Relaxed structures from a DFT study of Ni(dmap)2 adsorbed on Al/Ni-terminated NiAl(110) precovered with 4.9 Al(CH3) per nm²

They can include metastable forms and reference structures, such as a clean host or a free molecule. Learned potentials proposed many of the starting structures, and made any amorphous part.

A slab (Al64C8H24Ni56), relaxed in rev-vdW-DF2 with the first 56 atoms held:
152
Lattice="14.112 0 0 -4.704 11.6418 0 0 0 27.5" pbc="T T F"
Ni 0 0 6
Ni 7.056 0 6
Al 4.704 0.832 6
Al 11.76 0.832 6
Ni 2.352 1.663 6
Ni 9.408 1.663 6
Al 0 2.495 6
Al 7.056 2.495 6
Ni 4.704 3.326 6
Ni 11.76 3.326 6
Al 2.352 4.158 6
Al 9.408 4.158 6
Ni 0 4.989 6
Ni 7.056 4.989 6
Al -2.352 5.821 6
Al 4.704 5.821 6
Ni 2.352 6.652 6
Ni 9.408 6.652 6
Al 0 7.484 6
Al 7.056 7.484 6
Ni -2.352 8.316 6
Ni 4.704 8.316 6
Al 2.352 9.147 6
Al 9.408 9.147 6
Ni 0 9.979 6
Ni 7.056 9.979 6
Al -2.352 10.81 6
Al 4.704 10.81 6
Ni 3.528 0 8.037
Ni 10.584 0 8.037
Al 1.176 0.832 8.037
Al 8.232 0.832 8.037
Ni 5.88 1.663 8.037
Ni 12.936 1.663 8.037
Al 3.528 2.495 8.037
Al 10.584 2.495 8.037
Ni 1.176 3.326 8.037
Ni 8.232 3.326 8.037
Al -1.176 4.158 8.037
Al 5.88 4.158 8.037
Ni 3.528 4.989 8.037
Ni 10.584 4.989 8.037
Al 1.176 5.821 8.037
Al 8.232 5.821 8.037
Ni -1.176 6.652 8.037
Ni 5.88 6.652 8.037
Al 3.528 7.484 8.037
Al 10.584 7.484 8.037
Ni 1.176 8.316 8.037
Ni 8.232 8.316 8.037
Al -1.176 9.147 8.037
Al 5.88 9.147 8.037
Ni -3.528 9.979 8.037
Ni 3.528 9.979 8.037
Al 1.176 10.81 8.037
Al 8.232 10.81 8.037
Al 11.771 0.837 10.042
Ni 9.413 1.664 10.048
Al 7.042 2.486 10.049
Al 2.329 4.144 10.025
Al 9.431 4.173 10.024
Al 4.717 5.831 10.049
Ni 2.346 6.652 10.048
Al -0.012 7.48 10.041
Al 4.702 0.838 10.114
Ni 2.358 1.63 10.086
Al 0.003 2.491 10.055
Ni 4.698 3.317 10.063
Ni 11.768 3.326 10.051
Ni -0.009 4.99 10.051
Ni 7.061 5 10.063
Al 11.757 5.825 10.055
Ni 9.401 6.686 10.085
Al 7.057 7.478 10.114
Ni -2.379 8.335 10.074
Ni 4.721 8.323 10.097
Al 9.4 9.148 10.127
Al 2.365 9.155 10.064
Ni 0.004 9.992 10.066
Ni 7.05 9.966 10.066
Al -2.345 10.81 10.128
Al 4.69 10.803 10.064
Ni -4.678 11.623 10.073
Ni 2.335 11.636 10.096
Ni 10.598 0.016 12.015
Ni 12.935 1.706 11.99
Ni 8.292 3.332 11.955
Ni 1.14 3.356 11.99
Ni 3.467 4.985 11.956
Ni 10.619 4.961 11.99
Ni -1.176 6.612 11.99
Ni 1.16 8.3 12.013
Al 8.251 0.841 12.084
Al 3.482 2.578 12.138
Al 5.879 4.159 12.089
Al 8.277 5.739 12.137
Al 3.507 7.477 12.083
Al -1.133 9.084 12.101
Al 5.899 9.13 12.137
Al 1.155 10.829 12.136
Al 8.187 10.876 12.099
Al 1.131 0.891 12.208
Ni 5.926 1.725 12.216
Al 10.582 2.48 12.195
Al -1.177 4.159 12.22
Al 1.177 5.838 12.195
Ni 5.832 6.593 12.216
Al 10.627 7.426 12.208
Ni 3.526 9.979 12.21
Ni 3.504 0.066 12.267
Ni 8.255 8.251 12.265
Ni -3.529 9.979 12.259
Al 7.335 2.645 13.963
Al 4.423 5.677 13.964
Al 2.232 9.023 13.986
Al 4.817 10.935 13.987
Al 4.72 0.993 14.089
Al 7.04 7.323 14.088
Al 9.253 9.325 14.104
Al -2.202 10.638 14.104
C 7.726 2.881 15.878
C 4.024 5.46 15.879
C 2.022 8.917 15.941
C 5.006 11.045 15.944
C 4.633 1.292 16.042
H 8.764 3.231 15.987
H 2.975 5.142 15.988
C 7.133 7.027 16.042
C 8.915 9.868 15.977
C -1.88 10.105 15.983
H -2.239 9.076 16.142
H 9.275 10.897 16.132
H 10.489 0.131 16.219
H 1.232 8.197 16.206
H 7.835 9.855 16.184
H -0.802 10.122 16.202
H 4.979 2.306 16.287
H 7.068 3.632 16.342
H 4.658 4.691 16.347
H 6.772 6.02 16.294
H 3.604 1.186 16.416
H 7.615 1.946 16.447
H 4.162 6.394 16.444
H 8.167 7.117 16.408
H 2.955 8.596 16.429
H 1.749 9.896 16.365
H 5.284 10.068 16.373
H 4.063 11.356 16.42
H 5.266 0.583 16.6
H 6.518 7.75 16.602
H 9.409 9.222 16.717
H -2.383 10.754 16.714
